Task: estimate the hybrid DFT (HSE06) result for ZnGeP2 (space group Pna21).
Answer: calculated direct band gap 1.97 eV and calculated band-gap energy (incl. SOC) 1.71 eV
Experiment gives ZnGeP2 (I-42d) a band gap of 2.1 eV (single crystal, 300 K). Experiment gives ZnGeP2 (chalcopyrite, I-42d) a smallest direct gap of 2.37 eV (298 K).

Task: estimate the hybrid DFT (HSE06) result for K<sub>5</sub>H(CN<sub>2</sub>)<sub>2</sub> (space group P4/ncc, tetragonal).
Answer: calculated direct band gap 5.28 eV

Task: estimate the hybrid DFT (HSE06) result for LaTa3W3MoSe14 (space group P-6).
Answer: calculated direct band gap 1.63 eV and calculated band-gap energy (incl. SOC) 1.17 eV

Task: estimate the hybrid DFT (HSE06) result for Al<sub>2</sub>Ca<sub>2</sub>O<sub>5</sub> (space group Ima2, orthorhombic).
Answer: calculated direct band gap 5.34 eV, mass per unit volume 3.50 g/cc and signed distance to the hull of all other phases (positive above) 13 meV per atom
As measured, it has a density of 3.481 g/cm³ (X-ray density).